DFT results

polar orthorhombic (Pca21) Hf0.5Zr0.5O2, (001) film at +3% biaxial strain, one quasi-random Hf16Zr16O64 cell, single domain, axis 1 the long one and 3 along the polarization as counted from fluorite / GGA-PBEsol (remark: not checked against measurements) / effective piezoelectric coefficient d33,f of a clamped film along the film normal: -7.59 pm/V
polar orthorhombic HfO2 (space group 29) with cation-site Ca at 3.12% and compensating O vacancies on 1.56% of the O sublattice, (111)-oriented film, ε = +1% (biaxial), one Hf31CaO63 special quasirandom structure, monodomain, x1 along the long cell axis, x3 along P referenced to fluorite / r²SCAN (remark: not checked against measurements) / effective piezoelectric coefficient d33,f of a clamped film along the film normal: -1.65 pm/V
wurtzite ZnS with 16.7% Ca on the cation sublattice, σ = 0, monodomain, single SQS configuration, Zn40Ca8S48 / LDA (remark: not checked against measurements; functionals disagree widely) / substrate-clamped piezoelectric response d33,f along c: 11.19 pm/V
polar orthorhombic Hf0.5Zr0.5O2 (space group 29) with cation-site Er at 6.25% and compensating O vacancies on 1.56% of the O sublattice, (001)-oriented film, ε = 0% (biaxial), one Hf15Zr15Er2O63 special quasirandom structure, monodomain, x1 along the long cell axis, x3 along P referenced to fluorite / GGA-PBEsol (remark: not checked against measurements) / effective piezoelectric coefficient d33,f of a clamped film along the film normal: -3.58 pm/V